Simulation summary

ZrCuGa₂ (001) (space group #123), top layer a half layer of Ga, then ZrCu by r²SCAN => work function 4.50 eV
CaSc₃(BO₃)₄ (011̄2) (space group #155), top layer O, then ScBO (out of CaScB₂O₂), O and O by r²SCAN => work function 6.02 eV
YMnRuSi₂ (103) (space group #119), top layer Mn, then Si by r²SCAN => work function 3.72 eV
Ti8ON7 (space group Fm-3m), (100) surface, ending in Ti over Ti2N4 by r²SCAN => work function 2.63 eV
ScCrPd₆ (001) (space group #123), top layer CrPd, then 2 Pd by r²SCAN => work function 4.70 eV
RbMg₄Mn₆O₁₅ (310) (space group #229), top layer MnO₂ (out of Mn₂O₂), then O by r²SCAN => work function 4.14 eV
HfTaFe4 (space group F-43m), (110) surface, ending in half a plane of Fe over HfTaFe2 by r²SCAN => work function 4.18 eV
LaRhP (112) (space group #109), top layer Rh, then La by r²SCAN => work function 3.27 eV
tau-MnAl (space group P4/mmm), (101) surface, ending in MnAl over MnAl by r²SCAN => work function 4.65 eV
Sr11Mg2Si10 (space group C2/m), (001) surface, ending in half a plane of Sr over Mg by r²SCAN => work function 3.03 eV
Ti₂CN (001) (space group #123), top layer TiC, then TiN by r²SCAN => work function 3.94 eV
In4Se3S2 (space group C2/m), (101) surface, ending in In4Se3S2 over In4Se3S2 by r2SCAN+rVV10 => work function 4.71 eV
Cs5Cd2Tl11 (space group Amm2), (010) surface, ending in half a plane of Cs over half a plane of Cs and 2 Tl by r²SCAN => work function 1.68 eV
RuSi (201̄) (space group #12), top layer Si, then Ru by r²SCAN => work function 4.79 eV
Sc₃Si₅ (031) (space group #43), top layer 2 Si, then 3 Sc by r²SCAN => work function 4.09 eV
CaLaCuAl₇ (001) (space group #99), top layer a half layer of Ca, then Al by r²SCAN => work function 3.30 eV